1. unfunctionalized Cu₂O(111), ordered monolayer of the phosphonic acid C12H24F3O3P (R-PO(OH)2 → RPO3H* + H*, R = 12,12,12-trifluorododecyl, H* on a surface anion): rev-vdW-DF2 (remark: this kind of calculation missed its lab check; a non-stoichiometric surface may be more stable; at one density or more, includes a rearrangement of the surface; at one density or more, a proton has passed between the heads, so the equation gives their average form) coverage Γ with the lowest energy per adsorbed molecule (2.15 or 3.23) 2.15 molecules/nm²
2. bare (110)-oriented molybdenum surface, ordered monolayer of the phosphonic acid C12H11O3P (R-PO(OH)2 → RPO3H* + ½ H2, R = biphenyl-4-yl): r²SCAN+rVV10 on rev-vdW-DF2 geometries (remark: this kind of calculation missed its lab check) surface coverage that minimizes the energy per molecule (out of 3.58, 4.09 and 4.77) 4.77 molecules/nm²
3. clean alpha-Al₂O₃ (0001), ordered monolayer of the phosphonic acid C18H39O3P (R-PO(OH)2 → RPO3H* + H*, R = octadecyl, H* on a surface anion): r²SCAN+rVV10 on rev-vdW-DF2 geometries (remark: this kind of calculation missed its lab check; at one density or more, protons moved, so the layer isn't quite the equation's product; at one density or more, includes a rearrangement of the surface) surface coverage that minimizes the energy per molecule (out of 2.56, 3.41 and 5.11) 2.56 molecules/nm²
4. bare (0001)-oriented cobalt surface, ordered monolayer of the thiol C11H24S (R-SH → RS* + ½ H2, R = undecyl): BEEF-vdW on rev-vdW-DF2 geometries (remark: this kind of calculation missed its lab check) surface coverage that minimizes the energy per molecule (out of 3.81, 4.76 and 5.44) 3.81 molecules/nm²